Within r²SCAN+rVV10, ZrTeSe in P-3m1 is found to have a magnetic moment of 0.00 μB per atom. CaRu2Al2B in P4/mmm was studied in r2SCAN meta-GGA, where its magnetic moment equals 0.00 μB per atom. Within DFT (PBE), W4Al in I4/m is found to have a magnetic moment of 0.00 μB per atom. CsTaTe3 in P63/mmc was studied in r2SCAN meta-GGA, where its magnetic moment equals 0.00 μB per atom. BaAu2GeSe4 in P-42_1c was studied in r²SCAN+rVV10, where its magnetic moment equals 0.00 μB per atom. Within r2SCAN meta-GGA, NaMnSb in P4/nmm is found to have a magnetic moment of 0.00 μB per atom. Cs2HfP2 in Ibam was studied in r²SCAN+rVV10, where its magnetic moment equals 0.00 μB per atom. AuAlTe2 in I-42d was studied in r²SCAN+D4, where its magnetic moment equals 0.00 μB per atom.